Simulation summary

## GeSi2C2Sn in Cm
SevenNet-0 (machine-learned potential) results
remark: doubtful: it relaxed to a cell whose proportions differ from the given one's by over 8%; without LO-TO splitting
highest zone-center phonon: 757 cm-1

## Fe3NiB2 in Fmm2
PET-OMat-S (machine-learned potential) results
remark: without LO-TO splitting
highest zone-center phonon: 523 cm-1

## Ti$_2$HfCN$_2$ in Imm2, #44
PET-OMat-S (machine-learned potential) results
remark: without LO-TO splitting
highest zone-center phonon: 659 cm-1

## In$_5$P$_3$Sb$_2$ in I$\bar{4}$m2, #119
GGA-PBEsol results
remark: without LO-TO splitting
highest zone-center phonon: 299 cm-1

## Ge3SSeTe in #156
MACE-MPA-0 (machine-learned potential) results
remark: without LO-TO splitting
highest zone-center phonon: 228 cm-1

## Ga$_5$P$_2$As$_3$ in Imm2, #44
MACE-MPA-0 (machine-learned potential) results
remark: without LO-TO splitting
highest zone-center phonon: 353 cm-1

## WGeSi in I4mm, #107
optB88-vdW results
remark: without LO-TO splitting
highest zone-center phonon: 353 cm-1

## Mn$_2$FeNi in P4/mmm, #123
MACE-MPA-0 (machine-learned potential) results
remark: without LO-TO splitting
highest zone-center phonon: 231 cm-1